Computed values

HfPd2Cu [I4/mmm], (100) surface, 3.9 Å film; HISS+SOC (remark: doubtful); density of states within about 0.2 eV of the Fermi level 0.645 states/eV per atom
orthorhombic Co7 Rh3 [Amm2], (110)-oriented surface, 5.8 Å slab; HISS; density of states within about 0.2 eV of the Fermi level 0.203 states/eV per atom; spin polarisation near the Fermi level -12.57 %; largest spin moment on one atom 2.406 μB
Pd4CuAl3 [P4/mmm], (110) surface, 6.4 Å film; PBEsol; density of states within about 0.2 eV of the Fermi level 0.406 states/eV per atom
rhombohedral Ir1 Ni1 [R-3m], (10-10)-oriented surface, 5.3 Å slab; vdW-DF; density of states within about 0.2 eV of the Fermi level 1.747 states/eV per atom; spin polarisation near the Fermi level -13.71 %; largest spin moment on one atom 0.564 μB
cubic Hf1 Mg1 Ni1 Zn1 [F-43m], (110)-oriented surface, 11.1 Å slab; vdW-DF-cx; density of states within about 0.2 eV of the Fermi level 0.602 states/eV per atom
tetragonal Au2 Ca1 Ga1 Ge1 [P4/nmm], (100)-oriented surface, 6.4 Å slab; HSE06; density of states within about 0.2 eV of the Fermi level 0.493 states/eV per atom
tetragonal Al1 Ti2 Zn1 [P4/mmm]; r2SCAN; density of states within about 0.2 eV of the Fermi level 0.896 states/eV per atom; mean Fermi velocity 2.885 10⁵ m/s
ZrTa2N [P4/nmm], (100) surface, 6.6 Å film; HSE06; density of states within about 0.2 eV of the Fermi level 0.559 states/eV per atom
hexagonal ditungsten trinitride (W$_{2}$N$_{3}$) [P6$_{3}$/mmc]; LDA; density of states within about 0.2 eV of the Fermi level 0.424 states/eV per atom
tetragonal Mo1 Sb1 Ti2 [P4/mmm]; WC; density of states within about 0.2 eV of the Fermi level 0.833 states/eV per atom; mean Fermi velocity 3.011 10⁵ m/s
HfPdNiAl [P63mc]; HSE06; density of states within about 0.2 eV of the Fermi level 0.453 states/eV per atom
tetragonal Au5 Ba2 Ga1 [I4mm], (100)-oriented surface, 16.3 Å slab; optB88-vdW (remark: doubtful); density of states within about 0.2 eV of the Fermi level 0.355 states/eV per atom